Computed values

compound, space group, system, functional, remark, result
V impurity at the Sigma 11 (113) symmetric tilt boundary about [1-10] in fcc Cu, -, one segregated atom for every 0.85 nm² of boundary, RPBE, only its sign in r2SCAN was checked against measurements, "effect of solute on work of separation, per solute atom, Rice-Wang (positive = cohesion-enhancing, negative = embrittling), without solute rearrangement to other surface sites 0.54 eV"
zinc-blende GaAs, F-43m, "Si on As's site next to Sn on Ga's site, charge 0, C3v symmetry, local vibrational mode: the 2nd highest of 2, mainly a stretch of Sn-Si", DFT-r2SCAN, -, KE(defect Si)/KE(mode) 0.83; fraction of the mode's kinetic energy on a Sn atom 2.53 Å from the defect's Si atom 0.10; fraction of the mode's kinetic energy on a Ga atom 2.37 Å from the defect's Si atom 0.02; displacement angle θ relative to ⟨111⟩ (defect Si) 0 °